tetragonal Sn2Al (I4/mmm) by PBE -> atomic volume 24.4 Å3/atom
monoclinic HfTiNb2N4 (P2/m), -1% uniaxial strain along [010] by PET-OMat-S (machine-learned potential) -> atomic volume 10.8 Å3/atom
hexagonal AlBNAs (P-6m2), -1% uniaxial strain along [11-20] by PET-OMat-S+D3(BJ) (machine-learned potential) -> atomic volume 14.8 Å3/atom
monoclinic Zr2TaTiSi4 (Pm), +1% uniaxial strain along [100] by PBEsol -> atomic volume 16.1 Å3/atom
rhombohedral InGa2AlO6 (R3), -2.25% uniaxial strain along [1-100] by SevenNet-0 (machine-learned potential) -> atomic volume 10.4 Å3/atom
hexagonal B2NSb (P-6m2) by r²SCAN+rVV10 -> atomic volume 15.6 Å3/atom
monoclinic W2TiRuO8 (Pm), +1% biaxial strain in the (001) plane by PET-OMAD-S (machine-learned potential) -> atomic volume 10.9 Å3/atom
NaLaSn2O6 (Amm2) by PBEsol -> atomic volume 13.2 Å3/atom
orthorhombic Ga3As2Sb (Imm2), -1% biaxial strain in the (100) plane by MACE-MPA-0+D3(BJ) (machine-learned potential) -> atomic volume 24.3 Å3/atom
cubic SrCaMn2O6 (Fm-3m) by PBEsol (remark: not the ground state) -> atomic volume 10.6 Å3/atom
trigonal AlIn5N6 (P31m) by PET-OMat-S+D3(BJ) (machine-learned potential) -> atomic volume 14.7 Å3/atom
tetragonal Fe2Au3Ni3 (P-4m2) by vdW-DF-cx -> atomic volume 13.4 Å3/atom